DFT results

AlFeCr2 [Pmmm, orthorhombic] by PBEsol (remark: doubtful) -> net spin moment 0.23 μB/atom
orthorhombic copper metagermanate [Pmma, orthorhombic], -1% strain applied along the [010] axis by CHGNet 0.3.0+D3(BJ) (machine-learned potential) (remark: not the ground state) -> lowest optical-branch frequency at the BZ center (negative for an imaginary mode) 43.55 cm⁻¹